Calculations on a neutral O vacancy in ScCu2O4 (space group I41/a) (28-atom cell) with PBEsol yield a N(E) within ~0.4 eV of E_F of 0.415 states/eV per atom, a spin polarization ratio near the Fermi energy of 13.91 %, a total spin moment m_s of the cell of 2.524 μB and a maximum atom-resolved spin moment of 0.344 μB.
Calculations on the InAl3PAs3 (11-20) surface (space group R3m, no. 160) (8.1 Å thick film) with LDA yield an electron affinity of 4.23 eV.
Calculations on substitutional iron on the gallium site (site 3 of 3) in InGa3Al4Se8 (space group P3m1, no. 156) (1 out of 9) with LDA yield a total spin moment m_s of the cell of 3 μB and a maximum atom-resolved spin moment of 2.848 μB.
Calculations on a neutral gallium vacancy in GaAl3N2As2 (space group Pm, no. 6) (32-atom host supercell) with PBEsol yield a N(E) within ~0.4 eV of E_F of 0.206 states/eV per atom.